| Formula | System | Theory | Remark | Isotropic hyperfine constant a(²⁹Si) [MHz] | Silicon-29 dipolar hyperfine coupling constant (A∥ − A_iso)/2 [MHz] |
|---|---|---|---|---|---|
| diamond cubic Si | complex of an interstitial F atom and an interstitial O atom, charge 0, spin 1/2, about Cs symmetry, nucleus: Si with 4 Si at 2.34 to 2.36 Å, 5.39 Å from the atom with the most spin, mean of 2 alike | PBEsol on HSE06 geometries | this charge is never the stable one; the isotropic part lacks core polarization | -49.1 | -2.55 |